At the mBEEF level, tetragonal Sc3Ru2Ni (P4/mmm) shows an average volume per atom of 16.2 Å^3/atom. According to r²SCAN, zinc-blende MgSe (F-43m) (+2.25% biaxial strain in the (111) plane) has an average volume per atom of 26.9 Å^3/atom.